Relaxed structures from a DFT study of Ru on Al's site in Al7BN8 (Cm)

They can include metastable forms and reference structures, such as a clean host or a free molecule. Learned potentials proposed many of the starting structures, and made any amorphous part.

A periodic cell (Al41B6N48Ru, net moment 1 μB), relaxed in HSE06:
96
Lattice="9.7657 0 0.0055 4.8829 -9.1373 0.0027 -0.0177 0 -10.5579" pbc="T T T"
Al 4.893 -9.117 -10.548
Al 5.005 -6.069 -10.548
N 12.881 -6.1 -10.53
N 8.015 -3.037 -10.537
Al 9.891 -3.032 -10.534
N 5.507 -7.596 -9.617
N 10.272 -7.576 -9.627
Al 12.221 -7.577 -9.637
Al 2.486 -4.601 -9.648
N 10.366 -4.588 -9.636
N 5.481 -4.532 -9.638
Al 7.363 -4.529 -9.647
N 5.51 -1.551 -9.628
Al 7.386 -1.552 -9.641
Al 2.486 -1.485 -9.642
N 10.37 -1.483 -9.628
Ru 7.532 -7.474 -9.54
Al 4.953 -4.586 -7.857
Al 9.829 -4.562 -7.857
Al 4.954 -1.524 -7.857
Al 4.953 -7.606 -7.837
Al 9.85 -7.641 -7.804
N 12.787 -7.497 -7.801
N 3.03 -4.719 -7.798
N 7.914 -4.43 -7.795
N 7.922 -1.661 -7.794
Al 9.84 -1.541 -7.848
N 3.036 -1.42 -7.788
N 7.924 -7.853 -7.607
N 5.537 -6.094 -6.987
Al 7.374 -6.094 -6.99
N 10.587 -6.093 -7.009
B 12.218 -6.089 -6.993
Al 2.499 -3.063 -6.983
N 5.708 -3.052 -7.016
N 10.425 -3.057 -6.993
B 7.339 -3.046 -7
N 0.817 -0.015 -7
N 5.551 -0.021 -6.98
Al 7.389 -0.017 -6.975
B 2.453 -0.044 -6.94
N 12.739 -6.099 -5.407
N 7.858 -3.043 -5.414
N 2.971 -0.041 -5.361
Al 4.873 -6.096 -5.274
N 8.014 -6.091 -5.263
Al 9.889 -6.093 -5.252
N 3.133 -3.059 -5.259
Al 9.757 -3.05 -5.28
Al 5.01 -3.049 -5.261
Al 4.872 -0.018 -5.266
N 8.017 -0.005 -5.251
Al 0.127 -0.01 -5.249
Al 12.258 -7.652 -4.367
N 5.494 -7.593 -4.361
Al 7.377 -7.589 -4.376
N 10.375 -7.645 -4.362
N 5.489 -4.595 -4.365
Al 7.369 -4.595 -4.392
Al 2.497 -4.545 -4.37
N 10.383 -4.545 -4.363
Al 2.485 -1.585 -4.352
N 5.5 -1.508 -4.351
Al 7.38 -1.494 -4.362
N 10.368 -1.56 -4.347
Al 4.962 -7.621 -2.584
Al 9.839 -7.603 -2.583
N 7.92 -4.666 -2.569
Al 9.841 -4.57 -2.591
Al 4.954 -4.545 -2.587
Al 4.954 -1.533 -2.575
Al 9.843 -1.506 -2.567
N 12.809 -7.744 -2.521
N 7.922 -7.479 -2.543
N 3.04 -4.44 -2.522
N 3.034 -1.671 -2.523
N 7.927 -1.38 -2.512
N 5.702 -6.078 -1.758
B 7.339 -6.053 -1.788
N 5.549 -9.127 -1.711
Al 7.388 -9.133 -1.712
N 10.615 -9.13 -1.745
B 12.233 -9.13 -1.733
N 10.439 -6.086 -1.733
Al 12.279 -6.091 -1.708
B 2.46 -3.043 -1.721
N 5.548 -3.04 -1.712
Al 7.388 -3.037 -1.705
N 10.596 -3.044 -1.732
N 7.87 -5.978 -0.301
N 12.754 -9.118 -0.107
N 2.98 -3.058 -0.123
Al 9.773 -6.051 -0.032
Al 4.881 -3.034 0.001
N 3.202 -0.095 -0.043
Al 5.039 -0.027 0.002

A periodic cell (Al41B6N48Ru, charge +5), relaxed in DD-RSH-CAM with forces of up to 0.14 eV/Å left:
96
Lattice="9.7657 0 0.0055 4.8829 -9.1373 0.0027 -0.0177 0 -10.5579" pbc="T T T"
Al 10.062 -9.135 -10.545
N 8.011 -9.045 -10.474
Al 9.948 -6.068 -10.512
N 12.938 -6.099 -10.54
Al 9.89 -3.055 -10.532
N 8.011 -3.05 -10.539
N 7.906 -6.123 -10.367
N 5.639 -7.613 -9.613
Ru 7.44 -7.573 -9.607
N 10.439 -7.588 -9.634
Al 12.33 -7.593 -9.643
Al 2.52 -4.605 -9.621
N 10.398 -4.574 -9.601
N 5.501 -4.541 -9.634
Al 2.44 -1.559 -9.565
Al 7.358 -1.558 -9.629
N 5.454 -1.541 -9.621
N 10.357 -1.486 -9.611
Al 7.339 -4.372 -9.507
N 8.002 -7.477 -8.011
Al 10.118 -7.575 -7.841
N 12.832 -7.558 -7.81
N 3.045 -4.729 -7.776
Al 4.937 -4.589 -7.843
Al 9.853 -4.542 -7.827
N 7.936 -4.37 -7.758
N 7.882 -1.672 -7.788
Al 9.779 -1.589 -7.839
Al 4.948 -1.522 -7.828
Al 4.941 -7.656 -7.723
N 2.992 -1.427 -7.727
N 10.399 -9.131 -6.994
N 5.554 -6.115 -6.999
N 10.625 -6.05 -6.982
N 5.691 -3.055 -7.01
N 10.423 -3.051 -6.966
B 7.321 -3.003 -6.961
N 0.84 -0.088 -6.972
Al 7.374 -0.045 -6.963
B 12.236 -6.022 -6.932
Al 7.349 -5.897 -6.927
Al 2.481 -3.132 -6.925
B 2.3 -0.452 -6.759
N 12.735 -6.099 -5.402
N 7.845 -3.038 -5.401
N 2.939 -0.094 -5.43
Al 4.858 -6.098 -5.263
N 8.01 -6.117 -5.279
Al 4.994 -3.058 -5.25
Al 9.745 -3.058 -5.254
Al 4.867 -0.033 -5.276
Al 9.889 -6.098 -5.24
N 3.12 -3.077 -5.222
Al 0.072 -0.045 -5.202
N 7.987 -0.021 -5.248
Al 7.33 -7.628 -4.473
N 10.337 -7.658 -4.37
Al 12.222 -7.665 -4.384
N 5.471 -7.615 -4.379
N 5.492 -4.609 -4.371
Al 7.361 -4.586 -4.415
N 5.468 -1.514 -4.353
Al 7.344 -1.501 -4.354
Al 2.466 -4.555 -4.345
N 10.354 -4.56 -4.341
Al 2.472 -1.631 -4.301
N 10.369 -1.571 -4.323
Al 4.904 -7.659 -2.617
Al 9.836 -7.595 -2.602
N 7.874 -7.451 -2.583
N 7.88 -4.765 -2.553
Al 9.836 -4.595 -2.576
Al 4.917 -4.516 -2.618
Al 4.954 -1.543 -2.579
Al 9.815 -1.537 -2.568
N 12.773 -7.762 -2.528
N 3.015 -4.436 -2.496
N 3.03 -1.64 -2.464
N 7.901 -1.399 -2.506
B 7.209 -6.097 -2.213
Al 7.341 -9.119 -1.786
N 10.572 -9.131 -1.756
N 5.735 -6.103 -1.819
B 7.334 -0.008 -1.78
N 5.532 -9.131 -1.705
N 10.406 -6.103 -1.694
Al 12.265 -6.104 -1.713
B 2.431 -3.057 -1.702
N 5.529 -3.055 -1.708
Al 7.354 -3.06 -1.701
N 10.575 -3.057 -1.717
Al 5.035 -5.995 -0.07
N 2.974 -3.028 -0.087
N 7.855 -0.009 -0.114
Al 4.869 -3.026 -0.007
Al 9.716 -0.097 -0.046

A periodic cell (Al41B6N48Ru, charge +4, net moment 1 μB), relaxed in DD-RSH-CAM with forces of up to 0.10 eV/Å left:
96
Lattice="9.7657 0 0.0055 4.8829 -9.1373 0.0027 -0.0177 0 -10.5579" pbc="T T T"
N 8.007 -9.071 -10.499
Al 10.027 -9.134 -10.548
Al 9.91 -6.067 -10.521
N 12.947 -6.097 -10.546
Al 9.894 -3.051 -10.533
N 8.013 -3.049 -10.544
N 7.954 -6.083 -10.355
N 5.619 -7.606 -9.62
Ru 7.463 -7.571 -9.595
N 10.438 -7.589 -9.645
Al 12.323 -7.587 -9.648
Al 2.526 -4.605 -9.631
N 10.408 -4.573 -9.61
N 5.498 -4.534 -9.641
Al 7.364 -1.554 -9.64
Al 2.453 -1.54 -9.583
N 5.461 -1.54 -9.628
N 10.364 -1.484 -9.618
Al 7.346 -4.402 -9.53
N 8.07 -7.414 -7.975
Al 10.054 -7.574 -7.854
Al 4.944 -4.586 -7.852
Al 4.964 -7.645 -7.761
N 12.842 -7.541 -7.812
N 3.05 -4.725 -7.785
Al 9.855 -4.544 -7.838
N 7.932 -4.36 -7.762
N 7.89 -1.659 -7.797
Al 9.786 -1.585 -7.849
Al 4.956 -1.516 -7.835
N 2.997 -1.427 -7.733
N 10.406 -9.126 -7.001
N 5.553 -6.106 -7
N 10.634 -6.057 -6.995
B 12.241 -6.041 -6.952
N 10.425 -3.051 -6.972
N 5.694 -3.049 -7.015
B 7.328 -3.008 -6.975
N 0.845 -0.086 -6.977
Al 7.376 -0.027 -6.975
Al 7.356 -5.917 -6.949
Al 2.485 -3.131 -6.936
B 2.304 -0.449 -6.767
N 12.739 -6.099 -5.403
N 7.851 -3.033 -5.405
N 2.945 -0.092 -5.435
Al 4.861 -6.096 -5.276
N 8.015 -6.11 -5.285
Al 9.896 -6.096 -5.253
Al 4.998 -3.054 -5.257
Al 9.75 -3.055 -5.26
Al 4.874 -0.029 -5.286
N 7.991 -0.016 -5.255
N 3.123 -3.074 -5.229
Al 0.077 -0.039 -5.214
Al 7.338 -7.621 -4.476
N 10.343 -7.656 -4.374
Al 12.229 -7.661 -4.386
N 5.477 -7.612 -4.385
Al 2.474 -4.556 -4.352
N 5.494 -4.604 -4.376
Al 7.364 -4.585 -4.426
N 5.473 -1.51 -4.358
Al 7.351 -1.497 -4.36
N 10.36 -4.558 -4.348
Al 2.475 -1.627 -4.306
N 10.37 -1.567 -4.328
Al 4.913 -7.655 -2.621
Al 9.842 -7.589 -2.603
N 7.879 -7.448 -2.592
N 7.885 -4.759 -2.562
Al 9.843 -4.594 -2.581
Al 4.924 -4.518 -2.619
Al 4.958 -1.538 -2.583
Al 9.821 -1.529 -2.568
N 12.781 -7.757 -2.532
N 3.021 -4.433 -2.503
N 3.035 -1.635 -2.476
N 7.907 -1.399 -2.511
B 7.214 -6.095 -2.213
Al 7.352 -9.112 -1.772
N 10.578 -9.129 -1.755
N 5.739 -6.098 -1.826
B 7.341 -0.003 -1.768
N 5.538 -9.127 -1.711
N 10.417 -6.097 -1.701
Al 12.27 -6.1 -1.711
B 2.437 -3.053 -1.705
N 5.534 -3.051 -1.715
Al 7.361 -3.058 -1.705
N 10.579 -3.053 -1.723
Al 5.056 -6.018 -0.057
N 2.98 -3.024 -0.099
N 7.868 -0.003 -0.122
Al 4.875 -3.03 -0.009
Al 9.739 -0.066 -0.035

A periodic cell (Al41B6N48Ru, charge +3, net moment 2 μB), relaxed in DD-RSH-CAM with forces of up to 0.15 eV/Å left:
96
Lattice="9.7657 0 0.0055 4.8829 -9.1373 0.0027 -0.0177 0 -10.5579" pbc="T T T"
N 8.015 -9.109 -10.517
Al 9.876 -6.062 -10.52
N 12.944 -6.098 -10.543
N 8.012 -3.048 -10.542
Al 9.893 -3.049 -10.531
Al 5.102 -0.003 -10.55
N 7.936 -6.05 -10.421
Al 12.309 -7.59 -9.651
N 5.598 -7.622 -9.633
Ru 7.516 -7.554 -9.59
N 10.419 -7.592 -9.647
Al 2.523 -4.607 -9.635
N 10.407 -4.573 -9.609
N 5.497 -4.537 -9.639
Al 7.368 -1.55 -9.644
Al 2.453 -1.525 -9.601
N 5.468 -1.544 -9.629
N 10.362 -1.49 -9.62
Al 7.353 -4.423 -9.54
Al 10.01 -7.572 -7.854
N 8.061 -7.438 -7.922
Al 4.949 -4.584 -7.853
Al 9.791 -1.581 -7.852
Al 4.982 -7.636 -7.801
N 12.845 -7.534 -7.814
N 3.05 -4.723 -7.785
Al 9.849 -4.544 -7.839
N 7.923 -4.345 -7.755
N 7.894 -1.65 -7.797
Al 4.958 -1.513 -7.838
N 2.998 -1.425 -7.736
N 10.409 -9.122 -7
N 5.555 -6.103 -7.001
N 10.634 -6.059 -6.996
B 12.24 -6.045 -6.959
Al 7.366 -5.933 -6.963
N 10.425 -3.051 -6.971
N 5.693 -3.044 -7.012
B 7.335 -3.013 -6.984
N 0.844 -0.083 -6.978
Al 7.378 -0.016 -6.979
Al 2.486 -3.125 -6.942
B 2.311 -0.429 -6.778
N 12.74 -6.099 -5.402
N 7.852 -3.032 -5.399
N 2.945 -0.092 -5.429
Al 4.864 -6.098 -5.282
N 8.014 -6.105 -5.282
Al 9.894 -6.096 -5.255
Al 4.998 -3.053 -5.258
Al 9.749 -3.054 -5.26
Al 4.873 -0.027 -5.288
N 7.99 -0.013 -5.254
N 3.121 -3.073 -5.231
Al 0.08 -0.035 -5.222
Al 7.341 -7.618 -4.468
N 10.343 -7.655 -4.371
Al 12.231 -7.659 -4.382
N 5.478 -7.611 -4.385
Al 2.477 -4.556 -4.353
N 5.49 -4.603 -4.375
Al 7.362 -4.586 -4.423
N 5.474 -1.509 -4.358
Al 7.353 -1.497 -4.359
N 10.363 -4.558 -4.348
Al 2.474 -1.623 -4.307
N 10.368 -1.566 -4.329
Al 4.919 -7.655 -2.616
Al 9.841 -7.593 -2.595
N 7.881 -7.453 -2.587
N 7.886 -4.754 -2.565
Al 9.842 -4.595 -2.58
Al 4.927 -4.527 -2.613
Al 4.959 -1.539 -2.581
Al 9.82 -1.526 -2.564
N 12.783 -7.755 -2.531
N 3.022 -4.437 -2.505
N 3.035 -1.641 -2.481
N 7.906 -1.402 -2.512
B 7.222 -6.096 -2.174
N 5.733 -6.098 -1.822
B 7.343 -0.005 -1.752
N 5.535 -9.132 -1.716
Al 7.353 -9.12 -1.749
N 10.581 -9.132 -1.749
N 10.418 -6.097 -1.7
Al 12.27 -6.101 -1.704
B 2.441 -3.054 -1.704
N 5.535 -3.053 -1.715
Al 7.364 -3.061 -1.703
N 10.58 -3.055 -1.724
N 2.982 -3.031 -0.102
N 7.876 -0.002 -0.126
Al 5.067 -6.046 -0.033
Al 4.879 -3.037 -0.005
Al 9.764 -0.034 -0.017

A periodic cell (Al41B6N48Ru, charge +2, net moment 1 μB), relaxed in DD-RSH-CAM with forces of up to 0.17 eV/Å left:
96
Lattice="9.7657 0 0.0055 4.8829 -9.1373 0.0027 -0.0177 0 -10.5579" pbc="T T T"
Al 5.023 -6.072 -10.553
N 12.912 -6.1 -10.53
N 8.011 -3.03 -10.539
Al 9.885 -3.047 -10.536
N 3.138 -0.038 -10.549
N 10.352 -7.585 -9.676
Al 12.27 -7.586 -9.657
N 5.572 -7.629 -9.636
Ru 7.559 -7.596 -9.649
Al 2.494 -4.614 -9.64
N 10.374 -4.59 -9.628
N 5.491 -4.544 -9.632
Al 7.355 -4.475 -9.628
N 5.468 -1.552 -9.624
Al 7.364 -1.552 -9.639
Al 2.447 -1.538 -9.606
N 10.358 -1.498 -9.617
N 8.066 -7.315 -7.984
Al 9.974 -7.559 -7.87
Al 4.947 -4.581 -7.855
Al 9.832 -4.55 -7.853
Al 9.789 -1.578 -7.851
Al 4.994 -7.63 -7.827
N 12.827 -7.513 -7.813
N 3.043 -4.72 -7.794
N 7.91 -4.342 -7.795
N 7.891 -1.635 -7.793
Al 4.953 -1.511 -7.838
N 2.995 -1.424 -7.732
N 10.398 -9.11 -7.01
N 5.539 -6.097 -6.991
N 10.629 -6.061 -7.002
B 12.241 -6.068 -6.974
Al 7.349 -5.906 -6.956
N 10.419 -3.057 -6.979
N 5.69 -3.04 -7.01
B 7.329 -3.015 -6.998
N 0.843 -0.08 -6.971
Al 7.37 0 -6.978
Al 2.482 -3.131 -6.944
B 2.305 -0.426 -6.766
N 12.745 -6.104 -5.396
N 7.851 -3.045 -5.398
N 2.946 -0.083 -5.418
Al 4.871 -6.101 -5.269
N 8.017 -6.102 -5.273
Al 9.899 -6.096 -5.255
Al 5.008 -3.062 -5.251
Al 9.746 -3.058 -5.264
Al 4.872 -0.022 -5.29
N 7.995 -0.011 -5.255
N 3.127 -3.076 -5.236
Al 0.089 -0.023 -5.212
N 10.351 -7.657 -4.371
Al 12.241 -7.659 -4.369
N 5.488 -7.607 -4.363
Al 7.356 -7.594 -4.397
N 5.494 -4.607 -4.357
Al 7.372 -4.603 -4.367
N 10.373 -4.554 -4.355
N 5.479 -1.507 -4.364
Al 7.36 -1.499 -4.364
Al 2.487 -4.56 -4.349
Al 2.477 -1.626 -4.311
N 10.369 -1.567 -4.332
Al 4.951 -7.633 -2.585
Al 9.84 -7.606 -2.591
Al 4.956 -4.551 -2.582
Al 9.847 -4.584 -2.584
Al 4.966 -1.545 -2.585
Al 9.826 -1.523 -2.561
N 12.801 -7.755 -2.524
N 7.913 -7.491 -2.539
N 7.919 -4.701 -2.529
N 3.039 -4.44 -2.505
N 3.044 -1.662 -2.493
N 7.915 -1.391 -2.518
N 5.712 -6.094 -1.752
B 7.318 -6.069 -1.795
Al 2.479 -0.006 -1.759
N 5.717 -0.005 -1.756
N 10.446 -6.097 -1.738
Al 12.283 -6.101 -1.704
B 2.451 -3.065 -1.708
N 10.595 -3.053 -1.724
N 5.546 -3.048 -1.71
Al 7.38 -3.043 -1.703
N 0.657 -0.003 -1.713
B 7.349 -0.003 -1.748
N 7.899 -6.017 -0.209
N 12.755 -9.135 -0.112
N 2.982 -3.046 -0.1
Al 9.823 -6.054 -0.035
Al 4.881 -3.05 -0.001
Al 5.103 -0.023 -0.005
Al 9.772 -0.018 0

A periodic cell (Al41B6N48Ru, charge +1), relaxed in DD-RSH-CAM with forces of up to 0.11 eV/Å left:
96
Lattice="9.7657 0 0.0055 4.8829 -9.1373 0.0027 -0.0177 0 -10.5579" pbc="T T T"
Al 5.006 -6.08 -10.547
N 12.889 -6.1 -10.528
N 8.013 -3.041 -10.535
Al 9.888 -3.044 -10.537
Ru 7.52 -7.652 -9.632
N 5.515 -7.631 -9.641
N 10.295 -7.589 -9.635
Al 12.235 -7.579 -9.639
Al 2.491 -4.605 -9.643
N 10.376 -4.588 -9.632
N 5.48 -4.544 -9.633
Al 7.351 -4.495 -9.624
N 5.495 -1.557 -9.634
Al 7.377 -1.559 -9.635
Al 2.461 -1.537 -9.631
N 10.362 -1.494 -9.631
Al 4.948 -4.578 -7.851
Al 9.839 -4.553 -7.853
Al 4.955 -1.511 -7.856
Al 4.957 -7.605 -7.846
Al 9.876 -7.618 -7.822
N 12.797 -7.494 -7.807
N 3.032 -4.701 -7.796
N 7.919 -4.438 -7.799
N 7.915 -1.658 -7.79
Al 9.831 -1.541 -7.847
N 3.029 -1.394 -7.799
N 7.942 -7.738 -7.722
N 5.538 -6.091 -6.994
N 10.596 -6.082 -7.007
B 12.221 -6.073 -6.986
Al 7.366 -6.046 -6.952
Al 2.495 -3.053 -6.975
N 5.705 -3.043 -7.014
B 7.332 -3.03 -6.988
N 10.425 -3.047 -6.99
N 0.824 -0.005 -7.012
B 2.43 -0.039 -6.964
N 5.547 -0.004 -6.992
Al 7.385 -0.006 -6.976
N 12.743 -6.09 -5.402
N 7.859 -3.043 -5.401
N 2.975 -0.005 -5.409
N 12.9 -9.136 -5.253
Al 4.874 -6.091 -5.276
N 3.135 -3.048 -5.257
Al 5.013 -3.047 -5.258
Al 9.759 -3.044 -5.276
Al 0.125 -0.001 -5.253
Al 4.88 -0.004 -5.278
N 8.02 -6.088 -5.247
Al 9.899 -6.085 -5.249
N 5.494 -7.59 -4.359
Al 7.372 -7.579 -4.373
N 10.373 -7.639 -4.36
Al 12.256 -7.648 -4.371
N 5.493 -4.594 -4.358
Al 7.372 -4.597 -4.366
Al 2.492 -4.534 -4.369
N 10.377 -4.539 -4.354
Al 2.49 -1.566 -4.372
N 5.494 -1.499 -4.362
Al 7.375 -1.487 -4.369
N 10.377 -1.548 -4.353
Al 4.956 -7.628 -2.584
Al 9.844 -7.601 -2.582
Al 9.847 -4.58 -2.58
Al 4.957 -4.55 -2.583
Al 4.963 -1.54 -2.589
Al 9.84 -1.514 -2.577
N 12.804 -7.75 -2.52
N 7.919 -7.488 -2.52
N 7.919 -4.699 -2.516
N 3.039 -4.44 -2.518
N 3.042 -1.658 -2.525
N 7.923 -1.388 -2.518
B 7.321 -6.073 -1.759
Al 2.485 -0.011 -1.754
N 5.724 0 -1.756
B 12.228 -9.136 -1.749
N 5.711 -6.089 -1.745
N 10.437 -6.093 -1.719
Al 12.275 -6.096 -1.702
B 2.455 -3.057 -1.727
N 5.547 -3.044 -1.715
Al 7.384 -3.039 -1.699
N 10.595 -3.047 -1.733
N 0.659 0 -1.715
N 7.883 -6.03 -0.16
N 12.74 -9.13 -0.101
N 2.988 -3.051 -0.125
Al 9.791 -6.062 -0.012
Al 4.887 -3.048 -0.003
N 3.183 -0.066 -0.018
Al 5.092 -0.027 -0.002
Al 9.762 -0.004 0

A periodic cell (Al41B6N48Ru, net moment 1 μB), relaxed in DD-RSH-CAM with forces of up to 0.19 eV/Å left:
96
Lattice="9.7657 0 0.0055 4.8829 -9.1373 0.0027 -0.0177 0 -10.5579" pbc="T T T"
Al 4.88 -9.116 -10.547
Al 5.018 -6.092 -10.548
N 12.884 -6.097 -10.528
N 8.016 -3.023 -10.544
Al 9.893 -3.034 -10.534
Al 7.36 -4.509 -9.673
N 5.51 -7.619 -9.629
Ru 7.569 -7.577 -9.581
N 10.258 -7.58 -9.626
Al 12.218 -7.571 -9.636
Al 2.487 -4.601 -9.649
N 10.37 -4.59 -9.643
N 5.482 -4.541 -9.641
N 5.503 -1.553 -9.634
Al 2.476 -1.492 -9.628
Al 7.381 -1.549 -9.643
N 10.367 -1.487 -9.629
Al 4.967 -7.618 -7.855
Al 4.955 -4.592 -7.861
Al 9.833 -4.571 -7.865
Al 4.954 -1.522 -7.858
Al 9.835 -7.647 -7.799
N 12.791 -7.499 -7.802
N 3.032 -4.713 -7.799
N 7.915 -4.468 -7.817
N 7.921 -1.665 -7.798
Al 9.842 -1.543 -7.847
N 3.039 -1.417 -7.788
N 7.937 -7.829 -7.59
N 5.539 -6.1 -6.994
N 10.589 -6.098 -7.009
B 12.217 -6.091 -6.991
Al 2.497 -3.061 -6.98
N 5.707 -3.055 -7.019
N 10.423 -3.062 -6.998
B 7.332 -3.044 -7
N 0.819 -0.016 -6.994
N 5.556 -0.026 -6.981
Al 7.389 -0.015 -6.976
Al 7.373 -6.097 -6.948
B 2.449 -0.013 -6.925
N 12.744 -6.098 -5.402
N 7.86 -3.047 -5.418
Al 4.875 -6.098 -5.28
Al 9.895 -6.092 -5.25
N 3.132 -3.055 -5.256
Al 9.76 -3.052 -5.283
Al 5.008 -3.05 -5.263
N 2.974 -0.035 -5.347
Al 4.874 -0.017 -5.269
N 8.018 -0.004 -5.253
N 8.018 -6.087 -5.239
Al 0.127 -0.008 -5.247
Al 12.257 -7.653 -4.37
N 5.493 -7.593 -4.359
Al 7.375 -7.586 -4.362
N 10.377 -7.646 -4.363
N 5.486 -4.595 -4.367
Al 7.366 -4.591 -4.383
Al 2.495 -4.542 -4.371
N 10.384 -4.544 -4.363
N 5.499 -1.51 -4.355
Al 7.378 -1.492 -4.37
Al 2.484 -1.58 -4.35
N 10.367 -1.56 -4.346
Al 4.96 -7.619 -2.582
Al 9.84 -7.598 -2.585
N 7.922 -4.651 -2.568
Al 9.843 -4.57 -2.59
Al 4.955 -4.544 -2.587
Al 4.957 -1.534 -2.581
Al 9.84 -1.505 -2.568
N 12.807 -7.742 -2.522
N 7.925 -7.477 -2.534
N 3.04 -4.436 -2.522
N 3.037 -1.658 -2.514
N 7.924 -1.377 -2.52
N 5.7 -6.075 -1.76
B 7.337 -6.035 -1.763
N 5.544 -9.128 -1.712
Al 7.378 -9.121 -1.721
N 10.609 -9.131 -1.747
B 12.228 -9.127 -1.738
N 10.442 -6.086 -1.734
Al 12.277 -6.089 -1.703
B 2.458 -3.042 -1.72
N 5.548 -3.038 -1.714
Al 7.387 -3.028 -1.709
N 10.596 -3.041 -1.732
N 7.878 -5.967 -0.29
N 12.743 -9.118 -0.105
N 2.984 -3.045 -0.12
Al 9.751 -6.054 -0.039
Al 4.883 -3.044 -0.001
N 3.187 -0.063 -0.027
Al 5.055 -0.024 0.001

A periodic cell (Al41B6N48Ru, charge -1, net moment 2 μB), relaxed in DD-RSH-CAM with forces of up to 0.15 eV/Å left:
96
Lattice="9.7657 0 0.0055 4.8829 -9.1373 0.0027 -0.0177 0 -10.5579" pbc="T T T"
Al 4.862 -3.042 -10.553
Al 4.898 -9.111 -10.541
Al 5.022 -6.097 -10.536
N 12.877 -6.103 -10.53
N 8.012 -3.023 -10.534
Al 9.884 -3.038 -10.53
Al 2.481 -4.611 -9.651
Al 7.363 -4.541 -9.664
N 5.486 -7.614 -9.626
N 10.253 -7.586 -9.626
Al 12.214 -7.577 -9.637
Ru 7.59 -7.51 -9.551
N 10.364 -4.594 -9.637
N 5.477 -4.538 -9.639
N 5.515 -1.557 -9.627
Al 2.488 -1.491 -9.644
Al 7.386 -1.548 -9.642
N 10.372 -1.494 -9.629
Al 4.976 -7.613 -7.864
Al 4.956 -4.596 -7.861
Al 9.824 -4.57 -7.862
Al 4.955 -1.528 -7.858
Al 9.812 -7.656 -7.796
N 12.785 -7.498 -7.797
N 3.029 -4.722 -7.8
N 7.909 -4.423 -7.79
N 7.93 -1.654 -7.797
Al 9.85 -1.54 -7.849
N 3.044 -1.433 -7.792
N 7.947 -7.841 -7.514
N 5.536 -6.099 -6.989
Al 7.377 -6.117 -6.989
N 10.583 -6.101 -7.008
B 12.214 -6.1 -6.998
Al 2.499 -3.065 -6.987
N 5.706 -3.057 -7.016
B 7.345 -3.059 -7.007
N 10.425 -3.063 -6.995
N 0.82 -0.015 -6.991
N 5.559 -0.032 -6.978
Al 7.39 -0.015 -6.975
B 7.345 -9.136 -6.913
N 12.744 -6.105 -5.4
N 7.861 -3.042 -5.413
Al 4.877 -6.1 -5.28
Al 9.881 -6.096 -5.254
N 3.129 -3.065 -5.261
Al 5.006 -3.05 -5.264
Al 9.758 -3.055 -5.283
N 2.973 -0.05 -5.325
Al 4.871 -0.022 -5.268
N 8.009 -6.08 -5.249
Al 0.129 -0.011 -5.248
N 8.018 -0.005 -5.248
Al 12.255 -7.654 -4.366
N 5.494 -7.595 -4.359
Al 7.379 -7.584 -4.366
N 10.374 -7.647 -4.363
Al 2.495 -4.551 -4.373
N 5.483 -4.594 -4.366
Al 7.364 -4.588 -4.394
N 10.385 -4.549 -4.365
Al 7.377 -1.494 -4.365
Al 2.48 -1.594 -4.349
N 10.362 -1.566 -4.345
N 5.498 -1.514 -4.349
Al 4.967 -7.621 -2.579
Al 9.836 -7.604 -2.581
N 7.92 -4.637 -2.589
Al 9.836 -4.576 -2.592
Al 4.954 -4.548 -2.584
Al 4.949 -1.537 -2.572
Al 9.84 -1.51 -2.564
N 12.812 -7.744 -2.524
N 7.926 -7.483 -2.539
N 3.04 -4.451 -2.528
N 3.029 -1.684 -2.532
N 7.924 -1.382 -2.517
N 5.697 -6.075 -1.758
B 7.343 -6.022 -1.758
N 5.546 -9.134 -1.716
N 10.612 -9.134 -1.744
B 12.231 -9.132 -1.729
N 10.441 -6.09 -1.735
Al 12.275 -6.096 -1.702
B 2.459 -3.049 -1.718
N 5.547 -3.042 -1.711
Al 7.388 -3.035 -1.7
N 10.592 -3.05 -1.73
Al 2.504 -0.001 -1.713
N 7.886 -5.896 -0.33
N 12.75 -9.119 -0.11
N 2.981 -3.074 -0.125
N 3.205 -0.145 -0.069
Al 9.731 -6.055 -0.038
Al 5.021 -0.036 0.003
